DFT results

r2SCAN meta-GGA run on CoNiAs4 (P2/m, no. 10) finished: plasma frequency ωp = 3.55 eV, vF,rms = 6.18 ×10⁵ m/s, resistivity–mean free path product (ρλ) = 24.7 ×10⁻¹⁶ Ω m², lowest free-carrier plasma energy = 2.62 eV, ħω_p (max) = 4.68 eV, ρλ along the most favorable axis = 14.7 ×10⁻¹⁶ Ω m²
r2SCAN meta-GGA run on Mg4Pt2AgAu (R-3m, no. 166) finished: plasma frequency ωp = 7.10 eV, vF,rms = 10.5 ×10⁵ m/s, resistivity–mean free path product (ρλ) = 10.5 ×10⁻¹⁶ Ω m², lowest free-carrier plasma energy = 6.90 eV, ħω_p (max) = 7.20 eV, ρλ along the most favorable axis = 10.2 ×10⁻¹⁶ Ω m²
r2SCAN meta-GGA run on TiPdSi (Pnma, no. 62) finished: plasma frequency ωp = 1.04 eV, vF,rms = 2.26 ×10⁵ m/s, resistivity–mean free path product (ρλ) = 107 ×10⁻¹⁶ Ω m², lowest free-carrier plasma energy = 0.95 eV, ħω_p (max) = 1.17 eV, ρλ along the most favorable axis = 88.9 ×10⁻¹⁶ Ω m²
r2SCAN meta-GGA run on Co2Sn3 (P6_3/mmc, no. 194) finished: plasma frequency ωp = 3.96 eV, vF,rms = 5.98 ×10⁵ m/s, resistivity–mean free path product (ρλ) = 19.2 ×10⁻¹⁶ Ω m², lowest free-carrier plasma energy = 1.33 eV, ħω_p (max) = 4.75 eV, ρλ along the most favorable axis = 13.3 ×10⁻¹⁶ Ω m²
r2SCAN+rVV10 run on SrGeP (P4/nmm) finished: plasma frequency ωp = 4.15 eV, vF,rms = 7.52 ×10⁵ m/s, resistivity–mean free path product (ρλ) = 24.1 ×10⁻¹⁶ Ω m², lowest free-carrier plasma energy = 2.58 eV, ħω_p (max) = 4.74 eV, ρλ along the most favorable axis = 19.7 ×10⁻¹⁶ Ω m²
r2SCAN+rVV10 run on CoSbTe3 (Pnma, no. 62) finished: plasma frequency ωp = 0.30 eV, vF,rms = 1.96 ×10⁵ m/s, lowest free-carrier plasma energy = 0.28 eV, ħω_p (max) = 0.31 eV
r2SCAN meta-GGA run on La4Ni3Al16 (P4/mmm) finished: plasma frequency ωp = 2.86 eV, vF,rms = 4.59 ×10⁵ m/s, resistivity–mean free path product (ρλ) = 30.1 ×10⁻¹⁶ Ω m², lowest free-carrier plasma energy = 1.80 eV, ħω_p (max) = 3.27 eV, ρλ along the most favorable axis = 23.6 ×10⁻¹⁶ Ω m²
r2SCAN meta-GGA run on Fe3Ni2 (Immm, no. 71) finished: plasma frequency ωp = 6.48 eV, vF,rms = 5.32 ×10⁵ m/s, resistivity–mean free path product (ρλ) = 9.11 ×10⁻¹⁶ Ω m², lowest free-carrier plasma energy = 6.32 eV, ħω_p (max) = 6.74 eV, ρλ along the most favorable axis = 7.75 ×10⁻¹⁶ Ω m²
r2SCAN meta-GGA run on TiTaMnFe (P4mm, no. 99) finished: plasma frequency ωp = 3.21 eV, vF,rms = 4.40 ×10⁵ m/s, resistivity–mean free path product (ρλ) = 23.0 ×10⁻¹⁶ Ω m², lowest free-carrier plasma energy = 2.66 eV, ħω_p (max) = 3.45 eV, ρλ along the most favorable axis = 19.7 ×10⁻¹⁶ Ω m²
r2SCAN meta-GGA run on Ca2La2Pt3 (R-3m, no. 166) finished: plasma frequency ωp = 3.54 eV, vF,rms = 4.08 ×10⁵ m/s, resistivity–mean free path product (ρλ) = 17.7 ×10⁻¹⁶ Ω m², lowest free-carrier plasma energy = 3.08 eV, ħω_p (max) = 4.32 eV, ρλ along the most favorable axis = 12.5 ×10⁻¹⁶ Ω m²
r2SCAN meta-GGA run on CrTiN2 (R-3m, no. 166) finished: plasma frequency ωp = 4.50 eV, vF,rms = 5.27 ×10⁵ m/s, resistivity–mean free path product (ρλ) = 13.9 ×10⁻¹⁶ Ω m², lowest free-carrier plasma energy = 3.73 eV, ħω_p (max) = 4.85 eV, ρλ along the most favorable axis = 12.3 ×10⁻¹⁶ Ω m²
r2SCAN+rVV10 run on SrCa3Pd (Pmn2_1, no. 31) finished: plasma frequency ωp = 2.08 eV, vF,rms = 3.17 ×10⁵ m/s, resistivity–mean free path product (ρλ) = 38.7 ×10⁻¹⁶ Ω m², lowest free-carrier plasma energy = 1.88 eV, ħω_p (max) = 2.24 eV, ρλ along the most favorable axis = 34.9 ×10⁻¹⁶ Ω m²
r2SCAN meta-GGA run on Cu2SeCl2 (C2/c, no. 15) finished: plasma frequency ωp = 2.21 eV, vF,rms = 2.66 ×10⁵ m/s, resistivity–mean free path product (ρλ) = 28.4 ×10⁻¹⁶ Ω m², lowest free-carrier plasma energy = 1.30 eV, ħω_p (max) = 2.60 eV, ρλ along the most favorable axis = 21.4 ×10⁻¹⁶ Ω m²
r2SCAN meta-GGA run on Ca2Ir2InGe3 (Cm, no. 8) finished: plasma frequency ωp = 4.12 eV, vF,rms = 5.81 ×10⁵ m/s, resistivity–mean free path product (ρλ) = 17.9 ×10⁻¹⁶ Ω m², lowest free-carrier plasma energy = 3.23 eV, ħω_p (max) = 5.39 eV, ρλ along the most favorable axis = 11.2 ×10⁻¹⁶ Ω m²
r2SCAN meta-GGA run on YNbC2 (Pnma, no. 62) finished: plasma frequency ωp = 2.83 eV, vF,rms = 3.99 ×10⁵ m/s, resistivity–mean free path product (ρλ) = 26.3 ×10⁻¹⁶ Ω m², lowest free-carrier plasma energy = 2.39 eV, ħω_p (max) = 3.49 eV, ρλ along the most favorable axis = 19.5 ×10⁻¹⁶ Ω m²
r2SCAN+U run on Sr3CuFe2O9 (P-3m1, no. 164) finished: plasma frequency ωp = 3.47 eV, vF,rms = 4.00 ×10⁵ m/s, resistivity–mean free path product (ρλ) = 19.7 ×10⁻¹⁶ Ω m², lowest free-carrier plasma energy = 3.46 eV, ħω_p (max) = 3.48 eV, ρλ along the most favorable axis = 19.6 ×10⁻¹⁶ Ω m²
r2SCAN meta-GGA run on Co2AuSi4 (R-3m, no. 166) finished: plasma frequency ωp = 5.69 eV, vF,rms = 6.88 ×10⁵ m/s, resistivity–mean free path product (ρλ) = 10.8 ×10⁻¹⁶ Ω m², lowest free-carrier plasma energy = 2.62 eV, ħω_p (max) = 6.72 eV, ρλ along the most favorable axis = 7.73 ×10⁻¹⁶ Ω m²
r2SCAN meta-GGA run on Hf2Zr2Pd (C2/m, no. 12) finished: plasma frequency ωp = 3.79 eV, vF,rms = 3.63 ×10⁵ m/s, resistivity–mean free path product (ρλ) = 13.0 ×10⁻¹⁶ Ω m², lowest free-carrier plasma energy = 3.35 eV, ħω_p (max) = 4.40 eV, ρλ along the most favorable axis = 9.66 ×10⁻¹⁶ Ω m²
r2SCAN meta-GGA run on Eu2PdSi3 (P6/mmm, no. 191) finished: plasma frequency ωp = 2.30 eV, vF,rms = 2.51 ×10⁵ m/s, resistivity–mean free path product (ρλ) = 27.4 ×10⁻¹⁶ Ω m², lowest free-carrier plasma energy = 2.15 eV, ħω_p (max) = 2.58 eV, ρλ along the most favorable axis = 19.5 ×10⁻¹⁶ Ω m²
r2SCAN meta-GGA run on Hf8C5 (R-3m, no. 166) finished: plasma frequency ωp = 2.34 eV, vF,rms = 3.30 ×10⁵ m/s, resistivity–mean free path product (ρλ) = 32.3 ×10⁻¹⁶ Ω m², lowest free-carrier plasma energy = 2.33 eV, ħω_p (max) = 2.37 eV, ρλ along the most favorable axis = 32.2 ×10⁻¹⁶ Ω m²
r2SCAN meta-GGA run on BaAu2Ga3 (C2/m, no. 12) finished: plasma frequency ωp = 4.06 eV, vF,rms = 5.86 ×10⁵ m/s, resistivity–mean free path product (ρλ) = 18.9 ×10⁻¹⁶ Ω m², lowest free-carrier plasma energy = 2.53 eV, ħω_p (max) = 4.95 eV, ρλ along the most favorable axis = 12.9 ×10⁻¹⁶ Ω m²
r2SCAN meta-GGA run on Hf4Mn3Rh (P2/m, no. 10) finished: plasma frequency ωp = 2.49 eV, vF,rms = 2.35 ×10⁵ m/s, resistivity–mean free path product (ρλ) = 20.1 ×10⁻¹⁶ Ω m², lowest free-carrier plasma energy = 1.80 eV, ħω_p (max) = 3.36 eV, ρλ along the most favorable axis = 11.8 ×10⁻¹⁶ Ω m²
r2SCAN meta-GGA run on ZrTiPd (Amm2) finished: plasma frequency ωp = 1.82 eV, vF,rms = 1.42 ×10⁵ m/s, resistivity–mean free path product (ρλ) = 23.0 ×10⁻¹⁶ Ω m², lowest free-carrier plasma energy = 1.55 eV, ħω_p (max) = 1.98 eV, ρλ along the most favorable axis = 20.2 ×10⁻¹⁶ Ω m²
r2SCAN meta-GGA run on Pt3Ag (R-3m, no. 166) finished: plasma frequency ωp = 6.83 eV, vF,rms = 5.39 ×10⁵ m/s, resistivity–mean free path product (ρλ) = 6.50 ×10⁻¹⁶ Ω m², lowest free-carrier plasma energy = 4.08 eV, ħω_p (max) = 7.85 eV, ρλ along the most favorable axis = 4.86 ×10⁻¹⁶ Ω m²